Calculated properties

Task: estimate the r²SCAN+rVV10 result for polar Pca2₁ ZrO₂ containing Sc on 6.25% of cation sites together with compensating O-site vacancies on 1.56% of O sites ((001) film at -3% biaxial strain, one quasi-random Zr30Sc2O63 cell, single domain, axis 1 the long one and 3 along the polarization as counted from fluorite) (remark: not checked against measurements).
Answer: stress-form piezoelectric constant (e31) -0.23 C/m2, stress-form piezoelectric constant (e32) -2.10 C/m2, stress-form piezoelectric constant (e15) 0.07 C/m2 and stress-form piezoelectric constant (e24) 0.93 C/m2

Task: estimate the binary-encounter-Bethe (BEB) theory on Hartree-Fock orbitals with an ωB97M-V threshold result for gaseous F2 (name: fluorine) (remark: not checked against measurements).
Answer: peak position of the electron-impact ionization cross section 128 eV

Q: What does LDA give for wurtzite Al₀.₇₅Sc₀.₂₅N doped with 8.33% Y on the cation sites ((0001) film at -3% biaxial strain, one quasi-random Al32Sc12Y4N48 cell, lowest unconstrained path found for polarization reversal in 48 formula units) (remark: not checked against measurements)?
A: The polarization switching barrier is 68.2 meV per formula unit.

Q: What does HSE06-D3//r²SCAN+rVV10 give for TiCl₄ adsorbate on 4H-SiC(000-1) with a complete C–H termination layer (coverage 1.02 per nm², intact) (remark: not checked against measurements; the gap nearly closes, so it's sensitive to the cell and method)?
A: The adsorption energy, negative when adsorption is favourable is -0.56 eV.

Q: What does r²SCAN+rVV10 give for an unsupported (110) nanosheet comprising 6 cationic layers of t-ZrO₂ (P42/nmc) (indexed on a 3.6 × 3.6 × 5.2 Å cell, at -1.5% biaxial strain, bare) (remark: not checked against measurements; it may have no barrier to the lower form; only metastable)?
A: The surface energy (mean of both faces, relative to the equally strained crystal) is 2.04 J/m2, the relative energy (unstrained monoclinic P21/c bulk taken as zero) is 627.2 meV per cation, the ΔE above the lowest-energy configuration found for the same film is 119 meV per cation and the size of the vacuum-level shift from one face to the other is 0.01 eV.

Q: What does HSE06 ΔSCF give for an O atom (bonded to 2 Si at 1.65 to 1.66 Å with an angle of 142°; 0.3 Å into the Si from the interface) in a stack of SiO2 on Si(001) under 1.5% biaxial tension (remark: atoms' shifts narrowly missed their lab check; one small model of the interface; includes this model's interface dipole)?
A: The O 1s core-level shift with respect to the mean binding energy in the a-SiO₂ interior is -1.37 eV.

Task: estimate the r²SCAN+rVV10 result for the 6-cation-layer rutile (P42/mnm) SnO₂(101) slab in vacuum (with 1 × (O replaced by 2 F) on each face per 27 Å² cell) (remark: not checked against measurements).
Answer: expansion (+) or contraction (−) of the 1–2 cation layer spacing relative to bulk (numbering starts at the outermost layer, both faces averaged) -0.9 %, expansion (+) or contraction (−) of the 2–3 cation layer spacing relative to bulk (numbering starts at the outermost layer, both faces averaged) 0.3 % and expansion (+) or contraction (−) of the 3–4 cation layer spacing relative to bulk (numbering starts at the outermost layer, both faces averaged) -0.1 %

Q: What does optB88-vdW//r²SCAN+rVV10 give for the reaction PC4H11O3* + PC4H10O3* → P2C8H19O5* + H2O* at a full inhibitor layer of butylphosphonic acid (bound by BuPO3H2 → PC4H10O3* + ½ H2; 5.7 per nm²) on pristine Ru(0001) (1.57 nm² cell) (remark: r2SCAN+rVV10 missed its lab check on layers' densities and losses; a lower path may exist; other bonds change too)?
A: The activation barrier is 1.58 eV.

Task: estimate the optB88-vdW//rev-vdW-DF2 result for HI/TiN(100) with mixed N/Ti termination (remark: the same calculation in rev-vdW-DF2 missed its lab check).
Answer: surface binding energy of the adsorbate, Eb (negative if bound) -0.43 eV

Task: estimate the r²SCAN+rVV10 result for one Al atom on free-standing monolayer 1H-MoS2 with three empty S columns about one ring (remark: this method missed its lab check).
Answer: maximum binding energy over all sites, relative to the free atom (positive = bound) 4.14 eV, ETS (through-sheet penetration, free atom = 0) -3.01 eV, formation energy at the most stable site, referenced to bulk Al -0.41 eV, energy relative to bulk Al at the transition state for passing through 0.72 eV, energy of the lowest-energy site referenced to the adatom on the pristine sheet -2.57 eV and energy relative to an adatom on the pristine sheet at the transition state for passing through -1.44 eV

Q: What does B3LYP-D4/C-PCM give for the third transition state in the aqueous cleavage of the Si-Si bond of Si(OH)F-Si on an edge of a ten-atom cage cut from silicon and capped with H, as on a (100) face (a cluster model of silicon) by F⁻ (3 further explicit waters, etchant at 1 mol/L, associative path; at this point: H transfer)?
A: The Si–Si distance to the leaving group is 4.139 angstrom and the magnitude of the imaginary wavenumber is 685 cm⁻¹.

Q: What does optB88-vdW//rev-vdW-DF2 give for *NH₂ → *NH + *H on RuAl(100) (Al-terminated) (remark: not checked against measurements)?
A: The ΔE_rxn (species adsorbed separately) is 0.58 eV.

Task: estimate the LAK on r²SCAN geometries result for an O atom (bonded to 1 In and 3 Zn; 3.88 Å from the defect) at an O vacancy (charge 0; the missing O was bonded to 1 In, 1 Ga and 1 Zn; nearest metals In at 1.6 Å, Ga at 1.6 Å, Zn at 2.7 Å, Zn at 3.1 Å and Ga at 3.4 Å) in am-InGaZnO₄ (remark: such values missed their lab check; a learned potential made the glass).
Answer: ¹⁷O C_Q -1.05 MHz

Task: estimate the PBEsol on rescaled r²SCAN geometries result for a free-standing 0.61 nm thick (111) film of CoSi2 [Fm-3m] (6 atomic layers, both faces Si-terminated and cut 0.77 Å above the next Co layer, with 8.2 Cl atoms/nm² adsorbed in an ordered layer on the top face) (remark: this method missed its lab check on elements' work functions).
Answer: electron work function W, mean of the top and bottom sides 4.89 eV

Q: What does rev-vdW-DF2//r²SCAN+rVV10 give for the etch step (*Si)2(*SiH)SiH + F2(g) → (*Si)2SiHF + *SiHF (F2 breaking the Si-Si dimer bond; doped with P; P in place of a subsurface Si, two bonds from the site) on (2×1) Si(100) with H on every dimer atom, one each (1.18 nm² cell) (remark: not checked against measurements)?
A: The reaction energy ΔEr from the isolated reactants to the product is -7.33 eV.

Task: estimate the PBEsol at r²SCAN's lattice result for the (C_O–C_O) defect complex in hafnium zirconate [Pc] (polar orthorhombic phase, Hf and Zr in alternate (001) planes, charge 0, at a 4-fold site of O, C1 symmetry, local vibrational mode: the only one, mainly a stretch of C-C) (remark: its lab check passed, but had no case like this).
Answer: harm. freq. 1387 cm⁻¹